Computed values

Compound & Case & Method & Remark & Thermodynamic threshold (T = 0 K) [eV] \\
\hline
the gas-phase dissociative electron attachment e⁻ + BH2(OtBu) → BH(OtBu) + H⁻ & - & B2GP-PLYP-D3(BJ)//ωB97X-D3(BJ) & not checked against measurements & 3.80 \\
gas-phase electron-impact dissociative ionization e + GeF$_2$(NH$_2$)$_2$ → GeF$_2$(NH$_2$)⁺ + NH$_2$ + 2e & - & r2SCAN-D4//ωB97X-D3(BJ) & not checked against measurements & 12.13 \\
the gas-phase ion-pair formation e⁻ + HfMe4 → HfMe3⁺ + CH3⁻ + e⁻ & - & CCSD(T)//ωB97X-D3(BJ) & not checked against measurements & 9.72 \\
the gas-phase dissociative ionization e⁻ + BH(OEt) → BH + OEt⁺ (rearranged) + 2 e⁻ & - & PBE0-D3(BJ)//ωB97X-D3(BJ) & not checked against measurements & 11.66 \\
gas-phase reaction e + InH$_2$(PH$_3$) → InH(PH$_3$) + H⁺ + 2e & - & B2GP-PLYP-D3(BJ)//ωB97X-D3(BJ) & not checked against measurements & 15.03 \\
gas-phase dissociative ionization e⁻ + GeCl3(SMe) → GeCl3⁺ + SMe + 2 e⁻ & - & PBE0-D3(BJ)//ωB97X-D3(BJ) & not checked against measurements & 11.50 \\
gas-phase reaction e + SnF$_2$Cl$_2$ → SnF$_2$Cl + Cl⁺ + 2e & - & CCSD(T)//ωB97X-D3(BJ) & not checked against measurements & 16.52 \\
gas-phase dissociative ionization e⁻ + SnMe2 → SnMe⁺ + CH3 + 2 e⁻ & - & B2GP-PLYP-D3(BJ)//ωB97X-D3(BJ) & not checked against measurements & 9.04 \\
Br⁻ production by DEA to gas-phase AuBr$_3$ with AuBr$_2$ as the neutral fragment & - & B2GP-PLYP-D3(BJ)//ωB97X-D3(BJ) & not checked against measurements & -2.28 \\
gas-phase reaction e + GaCl$_2$Br → GaClBr + Cl⁺ + 2e & - & ωB97M-V//ωB97X-D3(BJ) & not checked against measurements & 17.05 \\
gas-phase dissociative ionization e⁻ + AuMe(CNMe) → AuMe + CNMe⁺ + 2 e⁻ & CNMe: methyl isocyanide & CCSD(T)//ωB97X-D3(BJ) & not checked against measurements & 13.04 \\
the gas-phase ion-pair formation e⁻ + SnH2Me → SnH2⁺ (as loosely held pieces) + CH3⁻ + e⁻ & - & r2SCAN-D4//ωB97X-D3(BJ) & not checked against measurements & 9.64 \\